{"compound": "Mn9Si2Ge", "space_group": "P-3m1", "method": "PET-OMat-S (machine-learned potential)", "ΔH_f [eV atom⁻¹]": -0.3}
{"compound": "Ta3Nb5N6", "space_group": "Amm2", "method": "vdW-DF-cx", "remark": "doubtful: it includes the strain energy of another functional's geometry", "ΔH_f [eV atom⁻¹]": -1.3}
{"compound": "GaAl3P2Sb2", "space_group": "Cm", "method": "PET-OMat-S (machine-learned potential)", "ΔH_f [eV atom⁻¹]": -0.3}
{"compound": "Rb2NaMnF6", "space_group": "I4/mmm", "method": "r2SCAN+rVV10", "remark": "doubtful: it includes the strain energy of another functional's geometry", "ΔH_f [eV atom⁻¹]": -3.1}
{"compound": "CdHgZn2Se4", "space_group": "Pm", "method": "PBEsol", "ΔH_f [eV atom⁻¹]": -0.5}
{"compound": "HgTlF6", "space_group": "P-1", "system": "two-dimensional (2D) nanosheet, 1 layer", "method": "rev-vdW-DF2", "ΔH_f [eV atom⁻¹]": -1.4}
{"compound": "KRbAsOF5", "space_group": "Imm2", "method": "SevenNet-l3i5 (machine-learned potential)", "ΔH_f [eV atom⁻¹]": -2.4}
{"compound": "Zr6Al2P", "space_group": "P-62m", "method": "r2SCAN", "ΔH_f [eV atom⁻¹]": -0.7}
{"compound": "Nb5Te4", "space_group": "I4/m", "method": "r2SCAN", "ΔH_f [eV atom⁻¹]": -0.4}
{"compound": "Ba7SrS8", "space_group": "P-6m2", "method": "MACE-MPA-0 (machine-learned potential)", "ΔH_f [eV atom⁻¹]": -2.0}
{"compound": "Cd3Zn2S3Se2", "space_group": "Imm2", "method": "LDA", "remark": "doubtful: it includes the strain energy of another functional's geometry", "ΔH_f [eV atom⁻¹]": -0.7}
{"compound": "CaNi2P4", "space_group": "Fddd", "method": "WC", "remark": "doubtful: it includes the strain energy of another functional's geometry", "ΔH_f [eV atom⁻¹]": -0.7}
{"compound": "Li4ScIn3Te8", "space_group": "C2/m", "method": "PBEsol", "ΔH_f [eV atom⁻¹]": -0.7}
{"compound": "Be2Si2PSbAs2", "space_group": "P1", "method": "rSCAN", "remark": "doubtful: it includes the strain energy of another functional's geometry", "ΔH_f [eV atom⁻¹]": -0.2}
{"compound": "SnZn2Sb2", "space_group": "I4cm", "method": "r2SCAN", "ΔH_f [eV atom⁻¹]": 0.0}
{"compound": "HfTi7Ta4Fe4", "space_group": "C2/m", "method": "PBEsol", "remark": "doubtful: it relaxed to a cell whose proportions differ from the given one's by over 8%", "ΔH_f [eV atom⁻¹]": -0.1}
{"compound": "AgInSn3", "space_group": "C2/m", "method": "HSE06", "remark": "doubtful: it includes the strain energy of another functional's geometry", "ΔH_f [eV atom⁻¹]": 0.1}
{"compound": "GaAl2Se3", "space_group": "C2/m", "method": "PBEsol", "remark": "doubtful: it includes the strain energy of another functional's geometry", "ΔH_f [eV atom⁻¹]": -0.6}
{"compound": "TiTaNbRu3", "space_group": "P4mm", "method": "vdW-DF2", "remark": "doubtful: it includes the strain energy of another functional's geometry", "ΔH_f [eV atom⁻¹]": -0.4}
{"compound": "PdRh2PtAg2", "space_group": "C2/m", "method": "r2SCAN", "ΔH_f [eV atom⁻¹]": 0.1}
{"compound": "RuCuO4", "space_group": "P21/c", "method": "r2SCAN", "ΔH_f [eV atom⁻¹]": -0.8}
{"compound": "Fe3CoNi2Ge3", "space_group": "Amm2", "method": "PBEsol", "ΔH_f [eV atom⁻¹]": -0.2}
{"compound": "Mo6Cr7", "space_group": "R-3m", "method": "SevenNet-0 (machine-learned potential)", "ΔH_f [eV atom⁻¹]": 0.0}
{"compound": "InGaSe3", "space_group": "C2/m", "system": "two-dimensional (2D) nanosheet, 1 layer", "method": "HSE06+D3(BJ)", "remark": "doubtful: it includes the strain energy of another functional's geometry", "ΔH_f [eV atom⁻¹]": -0.5}
{"compound": "chalcopyrite cadmium germanium arsenide", "expt.": "formation enthalpy = -64.8 kJ/mol", "method": "PET-MAD-S 1.6 (machine-learned potential)", "ΔH_f [eV atom⁻¹]": -0.1}
{"compound": "V2Al3", "space_group": "P4/m", "method": "SevenNet-l3i5 (machine-learned potential)", "ΔH_f [eV atom⁻¹]": -0.2}
{"compound": "orthorhombic silver gallium selenide", "expt.": "AgGaSe2 (I-42d): formation enthalpy = -239.4 kJ/mol (298 K, EMF)", "method": "PET-OMAD-S (machine-learned potential)", "ΔH_f [eV atom⁻¹]": -0.4}
{"compound": "Mg4In3Ga", "space_group": "P4/mmm", "method": "HSE06", "remark": "doubtful: it includes the strain energy of another functional's geometry", "ΔH_f [eV atom⁻¹]": -0.1}
{"compound": "Mg2Cd4S4TeSe", "space_group": "Cm", "method": "PBEsol", "ΔH_f [eV atom⁻¹]": -0.8}
{"compound": "W2Co", "space_group": "I4/mcm", "method": "SCAN+rVV10", "remark": "doubtful: it includes the strain energy of another functional's geometry", "ΔH_f [eV atom⁻¹]": 0.1}
{"compound": "Ga4AlAs4Sb", "space_group": "R3m", "method": "optPBE-vdW", "remark": "doubtful: it includes the strain energy of another functional's geometry", "ΔH_f [eV atom⁻¹]": -0.3}
{"compound": "Ti3TaSn2", "space_group": "P-3m1", "method": "SevenNet-l3i5 (machine-learned potential)", "ΔH_f [eV atom⁻¹]": -0.3}